Computed values

formula; system; functional; remark; result
dissociation step Ti(CH₃)Cl₂(a) → TiCl₂(a) + CH₃(a) on the Si-terminated C49-TiSi₂(021) slab (bulk cell with a < c < b); -; harmonic transition-state theory on r2SCAN+rVV10//rev-vdW-DF2; the same calculation in rev-vdW-DF2 missed its lab check on barriers; log10 of the backward rate constant in s⁻¹ (300 °C, per site at unit coverages) 3.9
the reaction RuCl2(CO)2* → RuCl2(CO)* + CO* on Ru(0001) precovered with 5.9 N per nm²; 1.02 nm² cell; harmonic transition-state theory on r2SCAN+rVV10//rev-vdW-DF2; "the same calculation in rev-vdW-DF2 missed its lab check on clean surfaces' barriers; the layer rearranges into a higher form than its reference, and a lower one may exist; the barrier may be too high, as the path starts above the reactants' lowest state; the saddle has no imaginary mode on a rigid slab"; log10 of the backward rate constant in s⁻¹ (300 °C, per site at unit coverages) 0.4
reaction SiH3OC(CH3)(CHC(CH3)(O))* → acac* + SiH3* on Sc/Si-terminated ScSi(010) (axes c < a < b); acac: acetylacetonate; harmonic transition-state theory on r2SCAN+rVV10//rev-vdW-DF2; "the same calculation in rev-vdW-DF2 missed its lab check on barriers; the program warned about an electronic state; it probably has a faster way to split"; "log10 of the backward rate constant in s⁻¹ (300 °C, per site at unit coverages) 5.1; log10 of the reaction probability per collision from the gas (300 °C) 0.0"
MoO₂I₂(ads) → MoO₂I(ads) + I(ads) on Mo(110) at an O precoverage of 10.7 nm⁻²; periodic surface cell of 1.12 square nanometres; harmonic transition-state theory on optB88-vdW//rev-vdW-DF2; "the same calculation in rev-vdW-DF2 missed its lab check on clean surfaces' barriers; the layer rearranges into a higher form than its reference, and a lower one may exist; the layer has a lower arrangement that the search missed; the barrier may be far too high, as the path may not begin at the reactant's lowest pose; no saddle was found on the path"; log10 of the backward rate constant in s⁻¹ (300 °C, per site at unit coverages) 4.2
reaction chain-C6* → 2 CCC* on Si-terminated tetragonal WSi2(112); chain-C6: a chain of bare carbon atoms; harmonic transition-state theory on rev-vdW-DF2; "this method missed its lab check on barriers; the surface itself rearranges"; log10 of the backward rate constant in s⁻¹ (300 °C, per site at unit coverages) -3.7
dissociation of adsorbed AlH(CH₃)₂Br into adsorbed Al(CH₃)₂Br and an adsorbed H atom on Al-terminated γ-TiAl(110); -; harmonic transition-state theory on rev-vdW-DF2; "this method missed its lab check on barriers; the saddle has no imaginary mode on a rigid slab"; log10 of the backward rate constant in s⁻¹ (300 °C, per site at unit coverages) 7.5
reaction Ir(cod)(Cp)* → Ir(cyclo[CCH2CH2CHCHCH2CH2CH])(Cp)* + H* on Ir(111); cod: 1,5-cyclooctadiene; harmonic transition-state theory on RPBE//rev-vdW-DF2; -; "log10 of the backward rate constant in s⁻¹ (300 °C, per site at unit coverages) -11.2; log10 of the reaction probability per collision from the gas (300 °C) -21.8"
surface decomposition of SiBrI* to SiI* + Br* on the Si termination of tetragonal-phase MoSi₂(112); -; harmonic transition-state theory on RPBE//rev-vdW-DF2; the surface itself rearranges; log10 of the backward rate constant in s⁻¹ (300 °C, per site at unit coverages) 6.4
elementary step Pt(CH₃)₂* → Pt(CH₂)(CH₃)* + H* on the Si-terminated (011) surface of PtSi (axes b < a < c); -; harmonic transition-state theory on RPBE//rev-vdW-DF2; -; log10 of the backward rate constant in s⁻¹ (300 °C, per site at unit coverages) -3.0
surface reaction Ru(CH₃CH(CH₂)CH₃)Cl₃(ads) + H(ads) → RuCl₃(ads) + CH₃CH(CH₃)CH₃(ads) on aluminum-terminated RuAl(100); -; harmonic transition-state theory on rev-vdW-DF2; "this method missed its lab check on barriers; a bond is so stretched that an adsorbate may be little more than its pieces"; log10 of the backward rate constant in s⁻¹ (300 °C, per site at unit coverages) 10.1
reaction TaBr₅* + Al* → TaBr₄* + AlBr* on Al-terminated Al₃Ta(110); -; harmonic transition-state theory on optB88-vdW//rev-vdW-DF2; "the same calculation in rev-vdW-DF2 missed its lab check on barriers; the surface itself rearranges; the saddle has no imaginary mode on a rigid slab; a lower path, on which other bonds change too, may exist; further bonds break past the saddle"; log10 of the backward rate constant in s⁻¹ (300 °C, per site at unit coverages) -0.6
reaction BC* → B* + C* on Si-terminated IrSi(011) (axes b < a < c); -; harmonic transition-state theory on RPBE//rev-vdW-DF2; -; log10 of the backward rate constant in s⁻¹ (300 °C, per site at unit coverages) 6.8
the reaction SiIN(C(CH3)(NCH3))(CH3)* → SiN(C(CH3)(NCH3))(CH3)* + I* on Ni-terminated δ-Ni2Si(100) (axes b < a < c); -; harmonic transition-state theory on r2SCAN+rVV10//rev-vdW-DF2; "the same calculation in rev-vdW-DF2 missed its lab check on barriers; the surface itself rearranges"; log10 of the backward rate constant in s⁻¹ (300 °C, per site at unit coverages) 6.9
elementary step *Zn(C₂H₅) + *RhF₆ → *Zn(C₂H₅)F + *RhF₅ on the Rh(111) surface; -; harmonic transition-state theory on r2SCAN+rVV10//rev-vdW-DF2; "the same calculation in rev-vdW-DF2 missed its lab check on barriers; the saddle is only one stage's, and another may be higher; a lower minimum than the products' lies just after the saddle; DFT didn't follow the whole path; the slab's lower magnetic state isn't used"; log10 of the backward rate constant in s⁻¹ (300 °C, per site at unit coverages) -2.6
splitting of SiClN(CH₃)₂* into N(CH₃)₂* + SiCl* on the mixed nickel/silicon-terminated NiSi(111) surface; -; harmonic transition-state theory on r2SCAN+rVV10//rev-vdW-DF2; "the same calculation in rev-vdW-DF2 missed its lab check on barriers; the saddle has no imaginary mode on a rigid slab; the barrier may be too low, as DFT didn't follow the whole path"; log10 of the backward rate constant in s⁻¹ (300 °C, per site at unit coverages) 4.5
Langmuir–Hinshelwood step HBr* + O* → OH* + Br* on Si-terminated Mo₃Si(110); -; harmonic transition-state theory on optB88-vdW//rev-vdW-DF2; "the same calculation in rev-vdW-DF2 missed its lab check on barriers; no saddle was found on the path"; log10 of the backward rate constant in s⁻¹ (300 °C, per site at unit coverages) 4.6